| Crystal | Symmetry | Case | Theory | Result |
|---|---|---|---|---|
| europium(II) thiocyanate | C2/c, monoclinic | 151Eu Mössbauer parameters | r2SCAN | isomer shift against EuF3 (Eu) -13.5 mm/s; quadrupole coupling (Eu) 15.43 mm/s; field gradient Vzz (Eu) 12.3 ×10²¹ V/m²; field gradient's asymmetry (Eu) 0.90 |
| EuNiB3O7 | Cmme | 151Eu Mössbauer spectrum | r2SCAN | isomer shift against EuF3 (Eu) -4.3 mm/s |
| Na3CaEu2BiSb2 | Amm2, orthorhombic | 151Eu Mössbauer parameters | r2SCAN+rVV10 | isomer shift against EuF3 (Eu) -11.6 mm/s; quadrupole coupling (Eu) 13.67 mm/s; field gradient Vzz (Eu) 10.9 ×10²¹ V/m²; field gradient's asymmetry (Eu) 0.07 |
| Eu6IO12 | R-3, rhombohedral | 151Eu Mössbauer parameters | r2SCAN | isomer shift against EuF3 (Eu) -1.0 mm/s |